Computed values

compound	case	functional	remark	O-O bond distance [Å]	shortest O-Ti bond distance [Å]	length of the longest oxygen–titanium bond [Å]
hydroxylated anatase TiO2 (001) facet with 4.7 singly coordinated OH groups per nm²	surface O atom (bonded to O and 2 Ti; 1.3 Å below the adsorbate-free surface's top heavy atom) beside reacted F2 (split into 2 × F (on Ti)), coverage 0.78 per nm²	r2SCAN+rVV10	the real surface's full reconstruction is left out; other products may be lower	1.45	1.94	2.00